Computed values

We ran LAK with a full core hole on r2SCAN geometries on an O atom (neighbours Zn at 1.90 Å (which has 4 O), Zn at 1.93 Å (5 O), In at 2.05 Å (5 O)) in amorphous InGaZnO4 (defect-free, quenched sample 3, 1 eV broadening, energy scale calibrated to ZnO's measured peak) (remark: not checked against measurements; a learned potential made the glass) and found that its oxygen K-edge photoabsorption cross section at peak 1 of 4 is 0.85 Mb, its O K-edge XAS intensity at the top of peak 2 of 4 (as a cross section) is 0.80 Mb, its σ_abs at the 3rd of 4 O K-edge peaks is 0.48 Mb and its σ_abs at the 4th of 4 O K-edge maxima is 0.48 Mb.